[HSE06 on r2SCAN geometries] amorphous InGaZnO4 (cooled at 270 K/ps), O atom (bonded to 1 In, 1 Ga and 1 Zn; 3.43 Å from the defect) at an O vacancy (charge +2; the missing O was bonded to 1 In, 1 Ga and 1 Zn; nearest metals In at 2.6 Å, Zn at 2.7 Å, Zn at 2.8 Å, Ga at 2.9 Å and In at 3.1 Å) (remark: such values missed their lab check; a learned potential made the glass; includes a lasting rearrangement of the glass): ¹⁷O C_Q = 5.19 MHz
[r2SCAN+rVV10] clean Mo(110) surface, reaction Mo(C6H6)2 → C12H11Mo* + H* (by C-H scission) at a full inhibitor layer of acetylacetone (enol) (bound by Hacac → C5H7O2* + ½ H2; 3.3 per nm²), 1.54 nm² cell (remark: a spectator ligand has slipped on or left its metal): C–H distance between the reacting atoms in the transition state = 1.50 Å, H–Mo distance between the reacting atoms in the transition state = 1.88 Å, C–Mo distance between the reacting atoms in the transition state = 2.33 Å
[HSE06-D3(BJ)//r2SCAN+rVV10] a-SiO₂ with a surface OH coverage of 4.1 per nm², reaction [C2H3O2]* + Mo(PhEt)2 → [C2H3O2]Mo(PhEt)* + PhEt (Mo(PhEt)2 = bis(ethylbenzene)molybdenum) at a full inhibitor layer of acetic acid (bound by AcOH + OH* → C2H3O2* + H2O; 3.4 per nm²), less one molecule per cell,, 1.45 nm² cell (remark: not checked against measurements; from a constrained structure, not a true saddle; one patch of a glass that a learned potential made; the constraint may raise the top; the products lie above the transition state; the slab has a lower form): ΔE‡ relative to the separated reactants = 1.03 eV
[PBEsol + defect scattering theory] wolfram (Im3̄m), substitutional Bi dopant (BiW) (remark: spin-orbit coupling would change it): dρ_0/dc (c → 0) = 9.15 μΩ cm per at.%
[transition-state theory on r2SCAN+rVV10] clean Ru(0001) surface, tetrakis(dimethylamido)hafnium adsorbed on a full inhibitor layer of 1,2,4-triazole (bound by triazole → C2H3N3*; 3.8 per nm²), 1.57 nm² cell, gas at 10 Pa (remark: not checked against measurements; with estimated vibrations): log₁₀ of the equilibrium fractional surface coverage of the undissociated molecule at 250 °C, reactions excluded = -7.1
[r2SCAN+rVV10] initially bare amorphous HfO2, after replacing 0.8 O per nm² by 2 Cl each, 1.20 nm² cell (remark: one patch of a glass that a learned potential made): valence band maximum of the slab relative to vacuum = -7.55 eV, conduction band minimum of the slab relative to vacuum = -3.19 eV
[r2SCAN+rVV10//rev-vdW-DF2] formation of N₂* and H* from NHN* on the Mo/N-terminated β-Mo₂N(001) slab (remark: the same calculation in rev-vdW-DF2 missed its lab check): transition-state energy relative to the adsorbed reactant = 0.96 eV
[rev-vdW-DF2 on r2SCAN+rVV10 geometries] amorphous Al2O3, reaction Al-O + CH3OH → Al-OCH3 + H-O of one molecule with one Al-O bond, lowest found in a search over such bonds (remark: barely checked against measurements; a learned potential made the glass; probably about 0.2 eV too low, to judge by coupled cluster on molecules; the search is unsure in glasses with a metal; the molecule may have easier ways to react; the attacked bond doesn't fully break; a higher saddle may lie on the way): transition state energy ETS (referenced to the free gas and pristine glass) = 1.40 eV
[RPBE//r2SCAN+rVV10] Si(100) 2×1 with both atoms of every dimer bearing one Cl, and F in place of 0.8 Cl per nm², reaction Cl(surface) + HF(g) → F(surface) + HCl(g), 1.18 nm² cell (remark: r2SCAN+rVV10 missed its lab check on metals): mean energy of reaction for building up this coverage from zero = -0.28 eV
[RPBE//r2SCAN+rVV10] Cu(100) with 1.0×10¹⁴ Br/cm² on its terrace, etch step *Cu + *Br → CuBr(g) (the Cu is an adatom, and takes Br from the terrace), 1.01 nm² cell (remark: not checked against measurements): net reaction energy after product desorption = 1.95 eV, ΔE_rxn before desorption of the products = 0.06 eV, energy change on desorption of the gaseous product = 1.89 eV
[ωB97M-V//PBE0-D3(BJ)] gaseous Fe(cod)(CO)3, cod: 1,5-cyclooctadiene: spin multiplicity of the ground state = 1
[HSE06 on r2SCAN+rVV10 geometries] Pca2₁ ZrO₂ with 3.12% Ti on the cation sites, stress-free, one quasi-random Zr31TiO64 cell (remark: not checked against measurements): calculated band gap (counting any defect levels) = 4.70 eV
[DFT-r2SCAN] gallium mononitride (P6₃mc), As replacing N at a mixed edge–screw threading dislocation with an a+c Burgers vector, Burgers vector 1/3⟨11-23⟩, line along [0001], glide plane (1-100), lowest core structure found, one defect per 10.4 Å of line (remark: this method missed its lab check in Si; the core shifts or is rebuilt, so it depends on the defects' spacing; may not be converged with the cell's size; the clean core glided as it trapped holes): defect–dislocation interaction energy, attraction counted as positive, Fermi energy 0.5 eV above the valence band edge = 4.50 eV, defect–dislocation interaction energy, attraction counted as positive, Fermi energy 1.99 eV above the valence band edge = 3.90 eV
[PBEsol ΔSCF on r2SCAN+rVV10 geometries] gaseous dicobalt octacarbonyl (Co2(CO)8), C atom (bonded to O and 2 Co; one of 8 alike), isolated molecule: vacuum-referenced C 1s core-level binding energy calibrated against one experimental peak = 293.40 eV, C 1s BE shift from C with 4 bonded H neighbors in CH₄ vapor = 2.56 eV